{"formula": "Ir2VTe3Se3", "sg": "Cm", "xc": "N12", "remark": "doubtful: it includes the strain energy of another functional's geometry", "excess enthalpy over a mechanical mixture of C2/m VIr2Te6 and C2/m VIr2Se6 [meV atom⁻¹]": 20.95}